First-principles data

According to RPBE//r2SCAN+rVV10, the reaction NH2* + H* → NH3(g) (recombinative desorption) at two neighbouring top atoms (Al-NH2 and Al-H) on otherwise H-covered AlN(0001) (H on three top atoms in four, 1.00 nm² cell) (remark: r2SCAN+rVV10 missed its lab check on barriers; the path was followed in a higher electronic state; the surface rearranged as it relaxed) has an E_a of 2.33 eV, an E(TS) − E(adsorbed products) of 0.63 eV and an overall E_a (max. rise from any state to a later state, incl. desorption) of 3.31 eV.
According to HSE06-D3(BJ)//r2SCAN+rVV10, the etch step (*O)3Si(OH) + HCl(g) → (*O)3SiCl + H2O(g) (HCl replacing OH) on amorphous SiO2 with 1.4 free OH per nm² (at the Si that starts bonded to O at 1.62, O at 1.63, O at 1.65 and O at 1.66 Å, whose 1.62 Å bond breaks, 1.45 nm² cell) (remark: r2SCAN+rVV10 missed its lab check on barriers; one patch of a glass that a learned potential made; one site of one small amorphous model; the surface is metastable, as it has a lower form) has a ΔE‡ relative to the adsorbed reactants of 1.12 eV, an E(TS) − E(separated reactants) of 0.72 eV and an E(TS) − E(adsorbed products) of 0.69 eV.
According to r2SCAN+rVV10, the reaction Mo(C6H6)* + H2 → Mo(H2)* + C6H6 (with the co-reactant's H-H bond parted) on amorphous Si3N4 with 4.3 NH2 and 4.3 NH per nm², carrying the product of Mo(C6H6)2 → Mo(C6H6)* + C6H6 (1.16 nm² cell) (remark: not checked against measurements; a higher saddle may lie on the way; a lower path may exist; a structure isn't fully relaxed; includes a rearrangement of the surface; its edge-sharing tetrahedra may be unusually reactive; its electronic state is in doubt; one patch of a glass that a learned potential made; the adsorbed molecule has a nearly broken bond; the precursor's own reaction is doubtful; the products lie above the transition state; the saddle may be that of another motion; the slab has a lower form) has a transition-state energy relative to the adsorbed state of 2.01 eV.
According to ωB97M-V//r2SCAN+rVV10, the ligand transfer O* + NbF5 → O-NbF4* + F*, which hands F to a top Ti atom (originally bonded to 5 O) on bare anatase TiO2(101) (1.55 nm^2 surface supercell) (remark: not checked against measurements; a higher saddle may lie on the way) has an intrinsic barrier from the adsorbed state of 0.47 eV, an energy of the transition state relative to the isolated reactants of -1.65 eV and a transition-state energy relative to the final state, E_TS − E_FS of 0.24 eV.
At the r2SCAN+rVV10 level, the reaction Ge2H5* → GeH* + GeH4(g) (elimination from an adsorbed fragment; the group's GeH3 leaves with one of its own H atoms) at the two atoms of one dimer (Ge-Ge2H5 and Ge-H) on otherwise H-covered Si(001)-2×1 (2.36 nm² cell) (remark: not checked against measurements; the saddle covers only part of the step) shows an energy barrier measured from the start of the path of 1.50 eV, a reverse barrier height with respect to an intermediate of 0.11 eV and an effective energy barrier including the desorption step (largest climb from any state to any later state) of 1.66 eV.
According to HSE06-D3(BJ)//r2SCAN+rVV10, the reaction NH2* → NH* + H* (decomposition of an adsorbed fragment; the group's H moves to a surface C atom that is two bonds from its site) at two neighbouring top atoms (C-NH2 and bare C) on otherwise H-saturated 4H-SiC(000-1) (periodic surface cell, 0.98 nm²) (remark: r2SCAN+rVV10 missed its lab check on barriers) has an E_a of 1.28 eV and a reverse barrier height E_b,rev of 1.63 eV.
At the r2SCAN+rVV10 level, the ligand transfer O* + SOCl2 → O-SOCl* + Cl*, which hands Cl to a top Ga atom (originally bonded to 3 O) on clean β-Ga2O3(010) (1.37 nm^2 surface supercell) (remark: not checked against measurements; a barrierless path may exist; the surface is metastable, as it has a lower form) shows an intrinsic barrier from the adsorbed state of 0.03 eV, an energy of the transition state relative to the isolated reactants of -1.32 eV and a transition-state energy relative to the final state, E_TS − E_FS of 1.84 eV.
At the HSE06-D3(BJ)//r2SCAN+rVV10 level, the reaction N-GaMe2* + NH2 → N-GaMe(CH2)* + NH3 (hydrogen abstraction by a radical; following N-H* + GaMe3 → N-GaMe2* + CH4; the grafted Ga is bonded to one N and one NH2 of the surface) on (NH2 + H)/GaN(10-10) at a coverage of one NH2 on each surface Ga and one H on each surface N (slab area 0.99 nm² per cell) (remark: not checked against measurements) shows a barrier height ΔE‡ referenced to the adsorbed reactant state of 0.25 eV, a ΔE‡ relative to separated reactants of 0.03 eV, an E(TS) − E(adsorbed products) of 0.74 eV and an overall E_a (max. rise from any state to a later state, incl. desorption) of 0.31 eV.
According to ωB97M-V//r2SCAN+rVV10, the ligand transfer F* + Al(CH3)3 → CH3* + AlF(CH3)2, which hands CH3 to a top Y atom (originally bonded to 8 F) on (010) YF3 (1.66 nm^2 surface supercell) (remark: r2SCAN+rVV10 missed its lab check on barriers; a higher saddle may lie on the way; a lower path may exist; the saddle may be that of another motion) has an intrinsic barrier from the adsorbed state of 1.18 eV, an energy of the transition state relative to the isolated reactants of -0.02 eV, a reverse reaction barrier with the products still adsorbed of 1.05 eV and an overall activation barrier including product desorption (maximum energy increase from any state to a subsequent one) of 2.00 eV.
At the optB88-vdW//r2SCAN+rVV10 level, the reaction BuPO3H2 → O2P(OH)Bu* + H* (by O-H scission; BuPO3H2 = butylphosphonic acid) on Ru(0001) (clean surface) (simulation cell cross-section 1.01 nm²) (remark: r2SCAN+rVV10 missed its lab check on barriers) shows a transition-state energy relative to the adsorbed state of 0.35 eV and an apparent barrier (transition state vs. separated reactants) of -1.22 eV.
According to optB88-vdW//r2SCAN+rVV10, the reaction SiMe3(NMe2) → SiMe3* + NMe2* (SiMe3(NMe2) = (dimethylamino)trimethylsilane) on clean, unfunctionalized surface of amorphous Al2O3 (simulation cell cross-section 1.11 nm²) (remark: r2SCAN+rVV10 missed its lab check on barriers; one patch of a glass that a learned potential made) has a transition-state energy relative to the adsorbed state of 0.44 eV and an apparent barrier (transition state vs. separated reactants) of -1.52 eV.
According to rev-vdW-DF2//r2SCAN+rVV10, the reaction Si3H8(g) + H* → SiH3* + Si2H6(g) (exchange with a surface group; the molecule's Si atom gives one of its own H atoms to the leaving group, and takes the surface's) at a surface Ge atom on Ge(001)-(2×1):H (periodic surface cell, 2.56 nm²) (remark: not checked against measurements; a higher saddle may lie on the way) has a forward reaction barrier from the adsorbed state of 1.73 eV, an apparent activation energy (TS relative to the separated reactants) of 1.30 eV, a reverse activation barrier measured from the adsorbed final state of 1.94 eV and an effective energy barrier including the desorption step (largest climb from any state to any later state) of 1.73 eV.
According to rev-vdW-DF2//r2SCAN+rVV10, the etch step (*Si)3SiH + H2O(g) + H2O(g) → (*Si)3Si(OH) + H2(g) + H2O(g) (H2O replacing H, with a second H2O as the proton's relay) on Si(111), with one H on each top Si atom (1.15 nm² cell) (remark: r2SCAN+rVV10 missed its lab check on barriers) has an intrinsic barrier from the adsorbed state of 1.12 eV, an energy of the transition state relative to the isolated reactants of 0.68 eV, a reverse reaction barrier with the products still adsorbed of 1.58 eV and an overall activation barrier including product desorption (maximum energy increase from any state to a subsequent one) of 1.12 eV.
According to rev-vdW-DF2//r2SCAN+rVV10, the reaction OH* → O* + H* (ligand's decomposition on a metal; following H2O → OH* + H) on clean (111) surface of Rh (periodic surface cell, 0.99 nm²) (remark: its electronic state is in doubt; r2SCAN+rVV10's magnetism here may be an artefact) has an E_a of 1.03 eV and a reverse barrier height E_b,rev of 1.25 eV.
According to r2SCAN+rVV10, the reaction AcOH → C2H3O* + O* + H* (in which further bonds part too; AcOH = acetic acid) on Mo(110) (clean surface) (simulation cell cross-section 1.12 nm²) (remark: this method missed its lab check on barriers; the adsorbed molecule has a nearly broken bond) has a transition-state energy relative to the adsorbed state of 0.53 eV.
According to rev-vdW-DF2//r2SCAN+rVV10, the etch step CH3F(g) → CH3 (on 2 Cu) + F (on 2 Cu) (CH3F breaking its C-F bond) on clean Cu(100) slab (1.01 nm^2 surface supercell) (remark: not checked against measurements) has an intrinsic barrier from the adsorbed state of 1.17 eV, an energy of the transition state relative to the isolated reactants of 0.99 eV, a transition-state energy relative to the final state, E_TS − E_FS of 1.63 eV and an effective barrier, defined as the largest rise from any state to a later state of 1.17 eV.
According to rev-vdW-DF2//r2SCAN+rVV10, the reaction O-HfBr3* + H2O → O-HfBr2(OH)* + HBr (co-reactant's ligand exchange; following O-H* + HfBr4 → O-HfBr3* + HBr; the grafted Hf is bonded to two O and one OH of the surface) on hydroxylated (-111) surface of monoclinic HfO2, bearing 2.3 terminal and 2.3 bridging OH groups per square nanometre (periodic surface cell, 1.31 nm²) (remark: r2SCAN+rVV10 missed its lab check on barriers; a higher saddle may lie on the way; a lower path may exist; other bonds change too; the barrier may be largely the molecule's release from another site) has a forward reaction barrier from the adsorbed state of 1.58 eV, an apparent activation energy (TS relative to the separated reactants) of 0.03 eV, a reverse barrier height with respect to an intermediate of 0.65 eV and an effective energy barrier including the desorption step (largest climb from any state to any later state) of 1.72 eV.
At the rev-vdW-DF2 on r2SCAN+rVV10 geometries level, the reaction Si-N + H2O → Si-OH + H-N of one molecule with one Si-N bond in amorphous SiOCN containing 11 atomic percent hydrogen (modeled as Si40O40N18C10H14) (N bound to 3 Si is displaced from Si with 2 O and 2 N ligands, at a single representative 1.76 Å bond forming Si–N–Si angles of 119° and 124°) (remark: barely checked against measurements; the glass is a bond-switching model; probably about 0.2 eV too low, to judge by coupled cluster on molecules) shows an activation energy E_a from the lowest-energy pre-reaction state at the bond of 1.98 eV.
At the HSE06-D3(BJ)//r2SCAN+rVV10 level, the reaction OH* + BuPO3H2 → O2P(OH)Bu* + H2O (BuPO3H2 = butylphosphonic acid) on Cu2O(100) with 5.6 bridging OH/nm² (model of native copper oxide) (simulation cell cross-section 1.43 nm²) (remark: r2SCAN+rVV10 missed its lab check on barriers) shows a transition-state energy relative to the adsorbed state of 0.57 eV and an apparent barrier (transition state vs. separated reactants) of -1.12 eV.
At the HSE06-D3(BJ)//r2SCAN+rVV10 with a ωB97M-V cluster correction level, the reaction Si2H6(g) → SiH3* + SiH3* (dissociative adsorption) at the two atoms of one dimer (bare Si and bare Si) on otherwise H-covered Si0.25Ge0.75(001)-2×1, strained to the lattice of Si (−3.0%) (2.36 nm² cell) (remark: r2SCAN+rVV10 missed its lab check on barriers; one random arrangement of the alloy) shows a forward reaction barrier from the adsorbed state of 0.44 eV, an apparent activation energy (TS relative to the separated reactants) of -0.17 eV, a reverse barrier height E_b,rev of 2.57 eV and an energetic span of the reaction path (largest rise from any state to a later one) of 0.44 eV.
At the r2SCAN on r2SCAN+rVV10 geometries level, the reaction Zr-O + H2O → Zr-OH + H-O of one molecule with one Zr-O bond in glassy ZrSiO4 (one bond chosen as representative, 2.12 Å long, coordination 7 O at the attacked Zr and 3 Zr at the leaving O, angles to the bond at that O 109° and 132°) (remark: barely checked against measurements; a learned potential made the glass; other bonds change too; probably about 0.2 eV too low, to judge by coupled cluster on molecules; the search is unsure in glasses with a metal; includes the molecule's move from another atom, where it may react more easily; the attacked bond doesn't fully break) shows an activation energy E_a from the lowest-energy pre-reaction state at the bond of 2.32 eV.
At the rev-vdW-DF2//r2SCAN+rVV10 level, the reaction [C4H11O3Si]* + Ru(tmm)(CO)3 → [C4H11O3Si]Ru(tmm)(CO)2* + CO (Ru(tmm)(CO)3 = tricarbonyl(trimethylenemethane)ruthenium) at a full inhibitor layer of butyltrihydroxysilane (bound by Si(nBu)(OH)3 → SiC4H11O3* + ½ H2; 5.6 per nm²) on bare TiN(100) (1.78 nm² cell) (remark: not checked against measurements; from a constrained structure, not a true saddle; its electronic state is in doubt) shows a transition-state energy relative to the adsorbed state of 8.42 eV.
At the HSE06-D3(BJ)//r2SCAN+rVV10 level, the reaction O-H* + HfCp2Me2 → O-Hf(C5H5)Me2* + CpH (HfCp2Me2 = bis(cyclopentadienyl)dimethylhafnium) on amorphous Ta2O5 with 4.7 OH per nm² (1.27 nm² cell) (remark: r2SCAN+rVV10 missed its lab check on barriers; one patch of a glass that a learned potential made; the slab has a lower form) shows a transition-state energy relative to the adsorbed state of 1.49 eV and an apparent barrier (transition state vs. separated reactants) of -0.09 eV.
At the ωB97M-V//r2SCAN+rVV10 level, the reaction MoO2Br2 → MoO2Br* + Br* on amorphous MoO3 slab with a surface OH density of 4.1 per nm², modeling the native oxide on molybdenum (simulation cell cross-section 1.46 nm²) (remark: r2SCAN+rVV10 missed its lab check on barriers; from a constrained structure, not a true saddle; one patch of a glass that a learned potential made) shows a transition-state energy relative to the adsorbed state of 0.49 eV and an apparent barrier (transition state vs. separated reactants) of -0.22 eV.